Simulation summary

* NaLiMgCl4 (space group P2/m): PBEsol+D3(BJ) calculated band gap 5.37 eV
* Cu2In2S3Te (space group C2), applied [100]–[010] shear of +3.6%: HSE06 calculated band gap 1.12 eV
* HgCd3Se4 (space group P-43m), lattice fixed to that of HgZn3Se4: DD-r²SCANH+SOC calculated band gap 1.51 eV
* Au6As3Te2Se (space group Cm): PBEsol calculated band gap 0.00 eV
* RbLiSeO4 (space group F-43m): HSE06 calculated band gap 5.95 eV
* Hf2NbIn (space group Cmmm): HSEsol calculated band gap 0.00 eV
* ZrGaAl (space group P4/nmm): LAK calculated band gap 0.00 eV
* beta-BeO, uniaxial [100] strain of +4.5%, laterally clamped: HISS calculated band gap 9.90 eV [experiment: unstrained BeO (P63mc): band gap 10.6 eV]
* Sr2NH (space group R3m): HSE06 calculated band gap 2.78 eV
* delafossite CuAlO2 (space group R-3m): HSE06 calculated band gap 3.50 eV
* MgS (space group F-43m): HSE06 calculated band gap 4.56 eV
* MoW3 (space group P2/m), on the lattice of TiW3: PBEsol+DMFT calculated band gap 0.00 eV
* NbCo4Al (space group F-43m), -0.75% axial strain in the [001] direction: HSE06 calculated band gap 0.00 eV
* CsNa2Bi (space group Pmmn), -1.5% uniaxial strain along [010], other dimensions held: HSE06 calculated band gap 0.41 eV
* rhombohedral perovskite LaGaO3: HSE06 calculated band gap 5.48 eV [experiment: LaGaO3 (orthorhombic perovskite, Pnma): band gap 4.4 eV]
* SnCd3STe3 (space group Pm), lattice fixed to that of SnGe3STe3: HSE06 calculated band gap 0.00 eV